{"formula": "ordered Cd0.25Hg0.5Zn0.25S", "sg": "P3m1", "case": "Bi on the Cd site, substitution level 1/4", "xc": "r2SCAN meta-GGA", "lattice constant a [Å]": 4.104, "lattice constant c [Å]": 13.68, "mean distance from the doped site to its 4 nearest neighbours [Å]": 2.708, "change in volume per atom [%]": 3.095}
{"formula": "HfTiTaFe", "sg": "Fmmm", "xc": "GGA-PBEsol", "remark": "doubtful: it relaxed to a cell whose proportions differ from the given one's by over 8%", "net moment [μB/atom]": 0.11}
{"formula": "ordered BiOBr0.5I0.5", "sg": "P4mm", "case": "freestanding sheet, 1-layer-thick film", "xc": "DFT-LDA", "remark": "doubtful", "ionization energy [eV]": 6.45}
{"formula": "Cs2UBr6", "sg": "Fm-3m", "case": "(111) face, thickness t = 12.7 Å", "xc": "rVV10+U", "largest spin moment on one atom [μB]": 1.901}
{"formula": "NiTi", "sg": "Pnma", "case": "(100) face, thickness t = 10.2 Å", "xc": "MEAM (force field)", "surface energy [J/m2]": 2.74}
{"formula": "Ti6Ni7", "sg": "R-3m", "case": "neutral vacant Ni site (6-fold site), supercell size: 52 atoms, chemical potential limit: Ti-rich", "xc": "PET-MAD-S 1.6 (machine-learned potential)", "defect formation energy [eV]": 1.36}
{"formula": "AuCoS2", "sg": "R-3m", "case": "(10-10) face, thickness t = 4.8 Å", "xc": "r2SCAN meta-GGA", "remark": "doubtful", "work function [eV]": 5.57}
{"formula": "YSc2Pd4Zn", "sg": "R-3m", "case": "(11-20) face, thickness t = 9.1 Å", "xc": "GGA-PBEsol", "density of states within about 0.2 eV of the Fermi level [states/eV per atom]": 0.633}